Task: estimate the r2SCAN+rVV10 result for NbHTe₂ (R3m, rhombohedral).
Answer: effective density of valence states at 300 K 6.7e+19 per cm³ and distance to the next valence band 0.17 eV

Task: estimate the r2SCAN meta-GGA result for TeO₃ (Pnna, orthorhombic).
Answer: mean Bader basin volume (Te) 8.7 Å³ and mean Bader basin volume (O) 14.4 Å³